Calculated properties

| crystal | space group | functional | result |
|---|---|---|---|
| Na2ZrI6 | No. 162 | r²SCAN+rVV10 | theoretical energy band gap 1.97 eV |
| LiSiB6 | No. 64 | r2SCAN | theoretical density 2.35 g/cm^3; signed distance to the hull of all other phases (positive above) -66 meV/atom; cohesive energy per atom 5.65 eV per atom |